Computed values

transition-state theory with Eckart tunneling on ωB97M-V//ωB97X-D3(BJ) run on oxidative addition RhCl(CO)2(g) + CH4(g) → RhH(CH3)Cl(CO)2(g) (remark: this method missed its lab check on rates; may be far slower at low pressure) finished: log10 of the ratio of reaction rate to collision rate at 100 °C in the high-pressure limit = -12.7, log10 of the ratio of reaction rate to collision rate at 200 °C in the high-pressure limit = -10.8, log10 of the ratio of reaction rate to collision rate at 300 °C in the high-pressure limit = -9.6, log10 of the ratio of reaction rate to collision rate at 400 °C in the high-pressure limit = -8.6
r²SCAN+rVV10 + SOC run on Zn-for-Ga substitution in a freestanding monolayer of GaTe (remark: such values missed their lab check) finished: transition level ε(0/1+) measured from the VBM = -0.21 eV, transition level ε(0/1+) measured down from the CBM = 1.92 eV, vacuum-referenced (+1/0) charge transition level = -5.62 eV, transition level ε(1−/0) measured from the VBM = 0.58 eV, transition level ε(1−/0) measured down from the CBM = 1.13 eV, vacuum-referenced (0/-1) charge transition level = -4.83 eV
HSE06-D3//r²SCAN+rVV10 run on atomic O adsorbed on hydroxylated wurtzite ZnO(0001), with 5.6 bridging OH per nm², areal density of adsorbates: 0.92 nm⁻² (remark: not checked against measurements; the slab has an unscreened polarization field; a bond of the surface opens) finished: adsorption energy (negative if bound) = -2.27 eV, adsorption energy relative to ½ O2 = 0.44 eV
r2SCAN meta-GGA run on O vacancy near the amorphous HfO2/amorphous In2O3 interface, at a depth of 1.3 Å in amorphous In2O3 from interface 1 (remark: one site in one model; shallow levels aren't counted; a nearby site is lower; a lower state of another sort isn't counted; a lower structure may be missing) finished: lowest-formation-energy charge state across the whole amorphous In2O3 band gap = 2 e
PBEsol ΔSCF on r²SCAN+rVV10 geometries run on chlorine-passivated Si(100)-2×1 surface with a single Cl on every dimer atom, C atom (in C2H6In; bonded to 3 H and In; one of 2 alike) of reacted InMe3 (split into C2H6ClIn (with Cl from the slab, with no bond to the surface) and CH3 (on Si)), adsorbed at an areal density of 0.85/nm² (remark: its lab check passed, but had no case like this; other products may be lower) finished: EB(C 1s) (adsorbate-free surface E_vac = 0, calibrated to one experimental line) = 289.20 eV
scalar-relativistic r²SCAN run on argon–gold neutral-atom pair in isolation, lab energies for Ar on stationary Au, classical scattering off the repulsive wall of the lowest electronic state found (remark: not checked against measurements) finished: elastic stopping cross section at 120 eV = 147 eV Å², elastic stopping cross section at 361 eV = 274 eV Å², elastic stopping cross section at 1203 eV = 504 eV Å², elastic stopping cross section at 3608 eV = 781 eV Å²
HSE06+rVV10 on r²SCAN+rVV10 geometries run on one Bi atom on a free-standing 1H-WSe2 sheet missing one complete WSe_6 trigonal prism, adatom binding site, substrate supercell of 74 atoms finished: highest occupied level relative to vacuum on the atom side = -5.53 eV, LUMO level, with the atom-side vacuum level as zero = -5.08 eV
ωB97M-V/C-PCM//B3LYP-D4 run on H2SO4-assisted hydrolysis of the Si–N bond in the silicon nitride cluster model Si(NH2)2F-NHSiH3 in aqueous solution, associative mechanism, 3 additional explicit waters, preformed etchant complex at 1 mol/L (remark: this method missed its lab check; probably overstates the barrier, as another protonated group would leave first; ωB97M-V's Si-N barriers are far below those from measured etch rates) finished: overall free-energy barrier ΔG‡ (25 °C, largest climb from the reactants or any earlier minimum) = 92.2 kJ/mol, log10(k_Eyring/s⁻¹) per bond at 25 °C with 1 mol/L pre-associated etchant = -3.4
RPBE ΔSCF on r²SCAN+rVV10 geometries run on Ir(111), with a quarter layer of O in fcc hollows (2×2), Cl atom (bonded to Ir of the surface) of reacted SiH2Cl2 (split into ClHSi (on Ir and O), OH (with O from the slab, with no bond to the surface) and Cl (on Ir)), coverage 0.98 per nm² (remark: not checked against measurements; other products may be lower) finished: chemical shift of the chlorine 2p3/2 binding energy relative to chlorine bonded to silicon in SiH2Cl2 vapour, corrected by adding the work function of the adsorbate-free surface = -3.63 eV
LAK on r²SCAN geometries run on amorphous In-Ga-Zn oxide (In:Ga:Zn = 5:1:3), O atom (neighbours Zn at 2.01 Å (which has 4 O), In at 2.12 Å (3 O), In at 2.16 Å (5 O), In at 2.34 Å (6 O); 2.65 Å from the defect) at an O vacancy holding two H (charge 0; as two H on metals; the missing O was bonded to 3 In and 1 Ga; nearest metals Ga at 1.9 Å, In at 2.3 Å, In at 2.3 Å, In at 2.4 Å and In at 3.5 Å) (remark: such values missed their lab check; a learned potential made the glass) finished: NQCC C_Q for ¹⁷O = 3.16 MHz, quadrupolar asymmetry = 0.02
RPBE on rescaled rev-vdW-DF2 geometries run on Cu_Al in Al(111) (site depth 4.7 Å) (remark: the same calculation in rev-vdW-DF2 missed its lab check on pure metals) finished: substitutional formation energy E_form (Cu supplied by solid copper, Al removed to solid aluminum) = -0.11 eV
ωB97X-D3(BJ) run on intermediate of the gas-phase ligand exchange Cu(hfac)(vtms) + AlH3 → CuH(vtms) + AlH2(hfac), singlet, with both the old and the new bonds; hfac: hexafluoroacetylacetonate, vtms: vinyltrimethylsilane, SiC5H12 finished: Cu–O distance (bond broken in the reaction) = 2.38 angstrom, MBO of the Cu–O bond that breaks in the reaction = 0.07, Al–H distance (bond broken in the reaction) = 1.70 angstrom, MBO of the Al–H bond that breaks in the reaction = 0.62, copper–hydrogen distance for the bond that the reaction forms = 1.72 angstrom, Mayer bond order of the new Cu–H bond made by the reaction = 0.32
rev-vdW-DF2 run on CCHCH2CO_ads on ruthenium (0001) finished: minimum adsorbate–surface C–Ru distance = 1.97 angstrom, minimum adsorbate–surface O–Ru distance = 2.08 angstrom, r_max(C–C), adsorbate-internal bonds = 1.53 angstrom, d_max(C-H) within the adsorbate = 1.11 angstrom, C–O bond length in the adsorbate = 1.30 angstrom
DFT-LDA run on yttrium-doped ZrO2 in the polar Pca2_1 phase, Y on 6.25% of cation sites with compensating V_O on 1.56% of O sites, ε_biax = +2%, (001) film, one Zr30Y2O63 SQS, monodomain, axes: 1 long, 3 along P (P = 0 in fluorite) (remark: not checked against measurements) finished: C44 = 78 GPa, C55 = 69 GPa, C66 = 98 GPa
r²SCAN ΔSCF on r²SCAN+rVV10 geometries run on clean (010) face of orthorhombic NiSi (Pnma, shortest axis b), F atom (bonded to W, and to Si of the surface; F-W 2.13 Å, F-surface Si 1.83 Å) of intact adsorbed WF6, adsorbed at an areal density of 0.89/nm² (remark: not checked against measurements; the thin slab distorts; the surface is metastable, as it has a lower form; partly dissociated, with a bond stretched by over 18%; at best metastable, as a reacted form is lower) finished: chemical shift of the fluorine 1s binding energy relative to fluorine bonded to tungsten in WF6 vapour, corrected by adding the work function of the adsorbate-free surface = -3.62 eV, initial-state contribution to the fluorine 1s chemical shift from fluorine bonded to tungsten in WF6 vapour, corrected by adding the adsorbate-free substrate's work function = -0.67 eV, F 1s BE shift due to final-state effects, referenced to F bound to W in WF6 vapor (WF of the adsorbate-free surface added to the BE) = -2.95 eV
ωB97M(2)//PBE0-D3(BJ) run on gas-phase reaction Rh(EtCp)(chd) → Rh(EtCp) + chd, chd: 1,3-cyclohexadiene (remark: not checked against measurements) finished: bond dissociation enthalpy (BDE) at 298 K = 377.9 kJ/mol
ωB97M-V//ωB97X-D3(BJ) run on gas-phase dissociative ionization e⁻ + MoCp2Me2 → MoCpMe2⁺ + Cp + 2 e⁻ (remark: not checked against measurements; a ground state's spin is unsure) finished: thermodynamic threshold (T = 0 K) = 9.87 eV
PBE0-D3(BJ)/SMD//B3LYP-D4 run on aqueous cleavage of the Si-O bond of SiF3-OSi(CH3)3 (a cluster model of a silylated oxide or low-k film) by HF, plus 3 explicit H2O, etchant conc. 1 M, proceeding associatively (remark: this method missed its lab check) finished: free energy of the pre-reaction complex with respect to the isolated reactants at 25 °C = 28.3 kJ/mol, relative Gibbs free energy of TS1 (Si-F bond forming and 2 H transfers, 25 °C, separated reactants set to zero) = 44.0 kJ/mol, free-energy difference at 25 °C (first intermediate, an adduct, minus separated reactants) = 17.9 kJ/mol, G_rel of TS2 (Si–O forming, 2 × H transfer, 25 °C, zero at isolated reactants) = 41.7 kJ/mol, ΔG of the second intermediate vs. separated reactants (adduct, 25 °C) = 14.8 kJ/mol, ΔG(isolated reactants → TS3) at 25 °C with Si-O bond breaking and H transfer in TS3 = 49.2 kJ/mol
HSE06 hybrid DFT run on alpha-quartz SiO2 (space group P3221), Os on Si's site, in its lowest form at each charge (remark: the spin is unsure; not checked against measurements) finished: transition level ε(1−/0) measured from the VBM = 4.61 eV, pressure derivative of the (0/-1) level position above the valence-band maximum = 37 meV/GPa, ∂(E_CBM − ε(0/-1))/∂P = 68 meV/GPa
r²SCAN-D4//PBE0-D3(BJ) run on gas-phase reaction Al(CH3CH(CH3)O)I2 → Al(CH3)I2 + CH3CHO (remark: the same calculation in ωB97M-V missed its lab check on main-group barriers; the saddle lies below the separated products) finished: activation enthalpy at 298 K (one step) = 129.6 kJ/mol
r²SCAN+rVV10 run on MoO2Cl2 on a chlorinated rutile TiO2(110) slab with 2.6 terminal and 2.6 bridging Cl per square nanometre, coverage 0.87 × 10¹⁴ cm⁻², molecular state finished: total Bader charge summed over the adsorbate atoms, net of nuclear charge = 0.03 e, vacuum energy level shift on adsorption = -0.88 eV
r²SCAN+rVV10//PBE0-D3(BJ) run on gas-phase reaction Rh(CH2CHCH2)(CO)2 → Rh(CH2CHCH2)(CO) + CO (remark: not checked against measurements) finished: 298 K enthalpy of reaction = 214.2 kJ/mol
r²SCAN ΔSCF on r²SCAN+rVV10 geometries run on pristine copper (111) substrate, Cl atom (bonded to 3 Cu of the surface) of reacted Si2Cl6 (split into Cl5Si2 (on Cu) and Cl (on Cu)), adsorbed at an areal density of 1.14/nm² (remark: its lab check passed, but had no case like this; other products may be lower) finished: binding energy of the Cl 2p3/2 photoemission line (zero at the Fermi level, calibrated using one measured line) = 198.29 eV
PBE0-D3(BJ) run on gaseous Ag(hfac)(py), hfac: hexafluoroacetylacetonato, py: pyridine finished: permanent electric dipole moment = 10.02 D, HOMO level = -6.73 eV, computed E_LUMO − E_HOMO = 4.55 eV, ZPE correction to the electronic energy = 413.4 kJ/mol, S°(298 K) = 611 J/(mol K), harmonic ν̃ of the most intense IR band = 1726 cm-1
PBEsol on HSE06 geometries run on sapphire (aluminum(III) oxide), N dopant on an O site (NO), charge 0, spin 1/2, about C2 symmetry, nucleus: N with 4 Al at 1.89 to 2.02 Å, part of the defect and with the most spin finished: ¹⁴N Fermi contact hyperfine constant = 15.7 MHz, dipolar hyperfine coupling T of ¹⁴N (A∥ = A_iso + 2T) = 34.7 MHz, ¹⁴N nuclear quadrupole coupling constant = 5.65 MHz, Voronoi atomic spin population ρ = 0.742 electrons
r2SCAN meta-GGA run on β-trisilicon tetranitride, Sr dopant on a Si site (SrSi) finished: number of unpaired spins in charge state -1 = 1, number of unpaired spins in charge state -2 = 0.0
PBE0-D3(BJ)//ωB97X-D3(BJ) run on gaseous RuOI, name: iodooxoruthenium (remark: not checked against measurements; a ground state's spin is unsure; lacks the spin-orbit correction) finished: vertical ionisation energy (VIE) = 9.11 eV
r2SCAN meta-GGA run on non-crystalline In–Ga–Zn oxide with [In]:[Ga]:[Zn] = 5:1:6, In atom (bonded to 5 O; to 6 O without the defect; 3.32 Å from the defect) at interstitial H (charge -1; as H on metal; nearest metals In at 1.8 Å, Zn at 2.2 Å, Zn at 2.5 Å, Zn at 3.2 Å and In at 3.3 Å) (remark: such values missed their lab check, which had only other elements; a learned potential made the glass; usually not the lowest form at this charge) finished: ¹¹⁵In quadrupolar coupling constant C_Q = 315 MHz, quadrupolar asymmetry = 0.32
PBEsol on rescaled r²SCAN geometries run on NbAs (space group I41md), free-standing 0.69 nm thick (100) film, 4 atomic layers, with 2.4 H atoms/nm² adsorbed in an ordered layer on the top face, 300 K, current along [010] (remark: not checked against measurements; a slightly lower magnetic state may exist; for the clean film: a slightly lower magnetic state may exist) finished: ballistic conductance ratio G/G_clean (same crystallographic direction) = 0.783
PBE0-D3(BJ) run on gaseous MgCl(NiPr2) finished: r(Mg-Cl) between the central atom and the ligand = 2.188 angstrom, r(Mg-N) between the central atom and the ligand = 1.897 angstrom, intrinsic atomic orbital charge on the central Mg = 1.59 e, Q_Bader of the central Mg = 1.68 e
optB88-vdW//rev-vdW-DF2 run on CCHCHC(O)CHC_ads on rhodium (111) (remark: the same calculation in rev-vdW-DF2 missed its lab check) finished: formation energy w.r.t. CH4(g) + H2O(g) + H2(g) = 6.86 eV
r²SCAN-D4//rev-vdW-DF2 run on solid Ga2(C8H15N2)2(Et)4 (C8H15N2 has SMILES CCC(C)N=C1CCC[N-]1), hypothetical P21/c molecular crystal with 2 formula units in the primitive cell, packing taken from the Al analog (remark: the same calculation in rev-vdW-DF2 missed its lab check on differences between like compounds; melting and decomposition are ignored; this method overstates metal-organics' vapor pressures, on average over tenfold) finished: log10 of the vapor pressure in Pa at 25 °C = -1.7, log10 of the vapor pressure in Pa at 75 °C = 1.2, log10 of the vapor pressure in Pa at 125 °C = 3.3, log10 of the vapor pressure in Pa at 175 °C = 5.0, sublimation point at 1 Torr = 368 K